Simulation summary

With PBEsol on r2SCAN geometries, we obtain for one Ti interstitial in carbon-doped oxide (SiCOH) with one in four bridges being CH$_{2}$ (net charge 0, mean of the cells) (remark: not checked against measurements; the glass is a bond-switching model; an electronic state is unsure; charge or spin leaves the guest in some cells; a lower path may be missing) a barrier to migrate 10 Å from its lowest site of 2.40 eV.

With r2SCAN-D4/SMD//B3LYP-D4, we obtain for the aqueous oxidation of the Si-Si bond of Si(SiH3)2(OH)-SiH3 (a cluster model of silicon) by H2O2 (1 further explicit water, etchant at 1 mol/L, an alternative to the lowest path found, one-step oxidation) (remark: this method missed its lab check) a Gibbs energy barrier at 25 °C (largest rise from the reactants or any minimum reached first) of 123.1 kJ/mol.

Calculations on a single Au adatom on W(110) under 1.5% of biaxial compression with transition-state theory on PBEsol with r2SCAN+rVV10's prefactor (remark: not checked against measurements) yield a rate per path of hopping in the easiest direction (25 °C) of 4e+07 s⁻¹, a rate per path of hopping in the easiest direction (100 °C) of 2.9e+08 s⁻¹, a rate per path of hopping in the easiest direction (250 °C) of 2.8e+09 s⁻¹ and a rate per path of hopping in the easiest direction (400 °C) of 1e+10 s⁻¹.

With binary-encounter-Bethe (BEB) theory on G0W0 levels//ωB97X-D3(BJ), we obtain for gaseous Et2S2 (name: diethyl disulfide) (remark: not checked against measurements) a total electron-impact ionization cross section at 70 eV of 20.2 Å², a total electron-impact ionization cross section at 100 eV of 19.2 Å², a total electron-impact ionization cross section at 200 eV of 14.7 Å², a total electron-impact ionization cross section at 500 eV of 8.37 Å² and a total electron-impact ionization cross section at 1000 eV of 5.01 Å².

Calculations on the etch step (*Si)SiF3 + *Ge-F → *Si-*Ge + SiF4(g), where the two that stay were already bonded before the step (SiF4 leaving, with a neighbour's F; once the site has reacted with 2 F2) on Si0.5Ge0.5(100)-(2×1), with one F on each dimer atom (at the Si that starts bonded to F at 1.56, F at 1.58, F at 1.60 and Si at 2.33 Å, whose 2.33 Å bond breaks, 1.22 nm² cell) with rev-vdW-DF2//r2SCAN+rVV10 (remark: not checked against measurements; may include the relief of strain in an etched pit; one random arrangement of the alloy) yield a reaction energy (to the adsorbed products, before desorption) of -0.04 eV.

Calculations on a surface Hf atom (bonded to 5 O, and to Cl of the adsorbate; 0.7 Å below the adsorbate-free surface's top heavy atom) beside reacted TaCl5 (split into Cl4Ta (on Hf and O) and Cl (on Hf)) on pristine monoclinic HfO$_{2}$(001) (surface concentration Γ = 0.95 nm⁻²) with r2SCAN on r2SCAN+rVV10 geometries (remark: the surface is metastable, as it has a lower form; other products may be lower) yield a Bader charge of Hf (ground state) of 2.59 e and a Bader charge of Hf (with the core hole, counting its charge) of 2.71 e.

Calculations on interstitial K in amorphous W$_{64}$B$_{20}$N$_{16}$ (starting positions at the largest voids, after relaxation, mean over sites) with PBEsol on r2SCAN geometries (remark: the same calculation in r2SCAN missed its lab check; a learned potential made the glass; single hops understate the barrier to diffusion) yield a barrier of the easiest single hop of 3.32 eV and a solution energy at the easiest hop's saddle (against bulk K) of 7.77 eV.

Calculations on NbAl3 (I4/mmm) (D022 structure, under a constant hydrostatic pressure of 4 GPa, in tension along [001], other stresses relaxed, stress and strain counted from the hydrostatic state) with DFT-r2SCAN yield a transverse strain (perpendicular to the load and to [100], at 1% tensile strain) of -0.1 %, a transverse strain (perpendicular to the load and to [100], at 2.5% tensile strain) of -0.3 %, a transverse strain (perpendicular to the load and to [100], at 5% tensile strain) of -0.6 %, a transverse strain (perpendicular to the load and to [100], at 7.5% tensile strain) of -0.8 %, a transverse strain (perpendicular to the load and to [100], at 10% tensile strain) of -1.0 % and a transverse strain (perpendicular to the load and to [100], at 12.5% tensile strain) of -1.2 %.